When MgPdGa (P21/c) is calculated with HSE06, the computed energy band gap is 0.0 eV.
When C3H3BrN2O3 (P21/m) (-0.5% isotropic strain within the (001) plane) is calculated with r²SCAN+rVV10, the computed lowest direct bandgap is 3.231 eV.
When LaRu3Ni2 (P6/mmm) is calculated with r2SCAN, the mean atomic volume is 16 Å3/atom.
When Cd3S2Te (Cm) (+4.5% isotropic strain within the (001) plane) is calculated with r2SCAN (remark: doubtful: two programs disagree under PBEsol), the E_strain is 28.76 meV atom⁻¹.
We ran PBEsol on Nb4TiC3 (P63/mmc) and found that its mean atomic volume is 13 Å3/atom.
When LuAu2 (P6/mmm) (+2.4% strain applied along the [0001] axis) is calculated with HSE06, the computed energy band gap is 0.0 eV.
We ran PBEsol on BaLa2Ir (R-3m) (using the BaLa2Co cell parameters) and found that its stiffness matrix element C13 is 14.61 GPa, its stiffness matrix element C33 is 43.95 GPa, its stiffness matrix element C44 is 6.19 GPa, its isotropic Poisson ratio (VRH) is 0.334, its vL (polycrystal) is 2.375 km/s and its polycrystalline transverse sound velocity is 1.187 km/s.
When Na2TiN2 (P-3m1) is calculated with PET-MAD-S 1.6 (machine-learned potential), the formation energy from the elements is -0.7 eV/atom.
We ran r2SCAN on Y2Fe2In (Cmmm) (+0.8% isotropic strain within the (010) plane) and found that its mean atomic volume is 21 Å3/atom.
We ran LDA on Co2NiRuAl4 (Pmm2) (remark: doubtful: it includes the strain energy of another functional's geometry) and found that its formation energy from the elements is -0.7 eV/atom.
When LiNbRhTl (F-43m) is calculated with vdW-DF-C09, the computed energy band gap is 0.7 eV.
When Mn2CrSe6 (C2/m) is calculated with LDA, the N(E) within ~0.2 eV of EF is 0.465 states/eV per atom, the spin polarization around the Fermi energy is 21.05 % and the maximum local spin moment is 2.870 μB.
When C5H5Cl3Ti (P21/m) (at 0.5 GPa) is calculated with r2SCAN, the computed lowest direct bandgap is 2.786 eV.
When Ni9InSn2 (P4/mmm) is calculated with PBEsol, the mean atomic volume is 12 Å3/atom.
We ran PBEsol on Ti2N2O (P-3m1) and found that its computed energy band gap is 0.3 eV.
We ran PBEsol+U on Gd2AgZn (P4/mmm) (+1% isotropic strain within the (001) plane) and found that its magnetic moment per atom is 3.7 μ_B/atom.